Computed values

[DFT-r2SCAN] (02-21) Cu3VSeS3 surface (space group R3m), terminated by 3 Cu over S, from the bulk band edges: ionization energy = 5.90 eV
[DFT-HSE06] CuGa3As2Te2 (space group P-4m2), gallium on the copper site (remark: further charges may be stable): transition level above valence band (+2/+1) = 0.90 eV, transition level below conduction band (+2/+1) = 0.03 eV, transition level above valence band (+1/0) = 0.93 eV, transition level below conduction band (+1/0) = 0.00 eV
[DFT-HSE06] rock-salt BaTe (space group Fm-3m), (210) surface, ending in BaTe over BaTe, from the bulk band edges: ionization energy = 4.81 eV; vs measured: BaTe (cubic, Fm-3m): ionisation energy = 4.8 eV (298 K, photoelectric threshold)
[DD-RSH-CAM] La4Al2O9 (space group P21/c), interstitial H: transition level above valence band (+1/-1) = 4.94 eV, transition level below conduction band (+1/-1) = 2.26 eV
[DFT-r2SCAN] (111) Fe2MoAl surface (space group Fm-3m), terminated by half a plane of Fe over Mo: work function = 4.06 eV
[DFT-r2SCAN] C15 ScNi2, neutral scandium vacancy defect, Sc-rich growth conditions: unrelaxed formation energy = 2.98 eV, change of net moment = 0.0 μB
[DFT-r2SCAN] zinc-blende ZnSe, complex of an indium substitutional on zinc and a chlorine substitutional on selenium: lowest energy found relative to the nearest pair (charge +2, 4.7 Å apart) = -0.23 eV
[DFT-r2SCAN] Pd3Si (space group Pnma), dilute Ga solute (remark: it replaces Si; with a chemical potential of -2.33 eV for the replaced atom): heat of solution from its element = -1.83 eV